clean (110) surface of GaAs, surface Ga atom (bonded to 3 As, and to C of the adsorbate; 0.3 Å below the adsorbate-free surface's top heavy atom) beside intact adsorbed Pt(MeCp)Me3, coverage 0.74 per nm² | HSE06 ΔSCF on r2SCAN+rVV10 geometries (remark: its lab check passed, but had no case like this; partly dissociated, with a bond stretched by over 18%; its calibration, in a metal, may not carry over) | Ga 2p3/2 core ionization energy (relative to the vacuum level of the surface with no adsorbate, calibrated using one experimental peak): 1121.56 eV
aqueous wet-etch step in which two HF together break the Si-N bond of the SiCN model Si(CH3)2(NH2)-NHSiH3, 3 further explicit waters, etchant at 1 mol/L, its parts already together, associative path | ωB97M-V/SMD//B3LYP-D4 (remark: this method missed its lab check) | ΔG of the reactant complex vs. separated reactants (25 °C): -22.8 kJ mol⁻¹ | activation free energy ΔG‡ from the isolated reactants to TS1 at 25 °C (H transfer with formation of the Si-F bond): 10.6 kJ mol⁻¹ | G_rel of the 1st intermediate (adduct, T = 25 °C, referenced to separated reactants): -31.8 kJ mol⁻¹ | G(TS2, 2 H transfers) − G(separated reactants) at 25 °C: -10.1 kJ mol⁻¹ | second-intermediate free energy referenced to the free reactants (adduct, 25 °C): -40.1 kJ mol⁻¹ | ΔG(TS3, Si–N cleavage) vs. separated reactants at 25 °C: -16.5 kJ mol⁻¹
bare Ag(111), reaction ZnEt2 → ZnEt* + Et* (dissociative adsorption), 1.15 nm² cell | transition-state theory on r2SCAN+rVV10 (remark: this method missed its lab check on barriers) | log k (base 10, s⁻¹) referenced to the adsorbed state, T = 100 °C: 7.0 | log k (base 10, s⁻¹) referenced to the adsorbed state, T = 200 °C: 8.1 | log k (base 10, s⁻¹) referenced to the adsorbed state, T = 300 °C: 8.9 | log k (base 10, s⁻¹) referenced to the adsorbed state, T = 400 °C: 9.4
SiH4(ads) → SiH3(ads) + H(ads) on Si-terminated tetragonal MoSi2(112), CO-precovered at 9.7 nm⁻², 1.24 nm² cell | optB88-vdW//rev-vdW-DF2 (remark: the same calculation in rev-vdW-DF2 missed its lab check on clean surfaces' barriers; the layer has a lower arrangement that the search missed; the surface itself rearranges; may include a further rebuilding of the surface; it binds differently on the clean surface; the top lies below the separated reactants or products) | change in transition-state energy from the clean surface, with both energies relative to the gas: 0.32 eV
RuCp2 adsorbed on Si(111), with one F on each top Si atom, coverage 0.87 per nm², intact | RPBE-D3//r2SCAN+rVV10 (remark: not checked against measurements; the gap nearly closes, so it's sensitive to the cell and method; an idealized termination) | E_ads (negative for stable adsorption): -0.40 eV
monoclinic HfO2 (P21/c), Ca on Hf's site next to a vacancy of O, charge -1, spin 1/2, on the O site with 3 Hf at a mean 2.08 Å, about C1 symmetry, nucleus: O with 4 Hf at 2.08 to 2.25 Å, 4.92 Å from the atom with the most spin | HSE06 | smallest-magnitude principal value of the ¹⁷O hyperfine tensor: -6.49 MHz | oxygen-17 hyperfine interaction tensor eigenvalue with the middle absolute value: -6.63 MHz | ¹⁷O principal hyperfine coupling constant (largest in magnitude): -10.5 MHz | core-polarization contribution to the ¹⁷O isotropic hyperfine coupling constant: 0.77 MHz
amorphous indium gallium zinc oxide with an atomic ratio of In:Ga:Zn = 4:1:1, In atom (with a share of the trapped electrons; neighbours O at 2.08, 2.13, 2.27 and 2.44 Å; nearest metal In at 2.90 Å; 1.73 Å from the defect) at an O vacancy (charge 0; the missing O was bonded to 3 In; nearest metals In at 1.7 Å, In at 2.1 Å, In at 2.5 Å, In at 3.1 Å and In at 3.1 Å) | r2SCAN ΔSCF (remark: not checked against measurements; a learned potential made the glass; it may ionize in a larger cell) | In 3d core-level shift (CLS) from the mean In binding energy in the pristine film: -0.23 eV
amorphous Ga-Zn oxide (Ga:Zn = 5:1), Ga atom (bonded to 4 O at 1.83 to 1.90 Å) (the highest in coupling of 3 such), defect-free, quenched sample 7 | HSE06 on r2SCAN geometries (remark: such values missed their lab check; a learned potential made the glass) | NQCC C_Q for Ga-71: 20.4 MHz
non-crystalline Ga-Zn oxide of metal composition Ga:Zn = 1:1, O atom (neighbours Ga at 1.83 Å (which has 4 O), Zn at 1.93 Å (4 O), Zn at 1.97 Å (5 O)), defect-free, quenched sample 1, 1 eV broadening, energy scale calibrated to ZnO's measured peak | r2SCAN with half a core hole (remark: such values missed their lab check; a learned potential made the glass) | X-ray absorption onset E_onset at the O K edge (0.25 Mb criterion): 532.37 eV | O K-edge XAS intensity-weighted average energy (IWAE, 528–548 eV): 538.87 eV | energy position of peak 1 of 2 in the O K-edge X-ray absorption near-edge structure: 535.3 eV | O K-edge XAS peak position (peak 2 of 2): 538.0 eV
monoclinic zirconium dioxide, N(O)–Sc(Zr) complex, charge +1, spin 1/2, on the O site with 3 Zr at a mean 2.09 Å, about C1 symmetry, nucleus: Sc with 6 O at 2.06 to 2.27 Å and 1 N at 2.13 Å, part of the defect, 2.13 Å from the atom with the most spin | HSE06 (remark: not checked against measurements) | nuclear quadrupole coupling constant of ⁴⁵Sc: 22.0 MHz | asymmetry parameter of the electric-field-gradient (EFG) tensor: 0.45
niobium nitride (#187), Bi diffusion via vacancies, on Nb's site, paired with a vacancy of Nb, rich limits set by the pure elements or spontaneous vacancies, ignoring other compounds | RPBE on r2SCAN geometries (remark: the same calculation in r2SCAN missed its lab check; diffusion in real samples may be far faster) | Nb-rich activation energy for diffusion via equilibrium vacancies: 5.44 eV | N-rich activation energy for diffusion via equilibrium vacancies: 3.53 eV
aqueous NbO(OH)2-ONbO(OH)2 + HF2⁻ reaction (Nb–O cleavage, Nb2O5 cluster model), 3 further explicit waters, etchant at 1 mol/L, an alternative to the lowest path found, a path on which the metal first binds the new group | r2SCAN-D4/SMD//B3LYP-D4 (remark: this method missed its lab check; rough, as a constrained structure stands in for a saddle; the metal has fewer neighbors than in many solids, so may react far more easily than its film; the metal may hold too few waters; ωB97M-V's barriers on metals are below measured ones; forms with a further bridge, which can be much lower, were left out) | effective activation Gibbs energy at 25 °C (maximum rise above the lowest preceding minimum, reactants included): 50.8 kJ mol⁻¹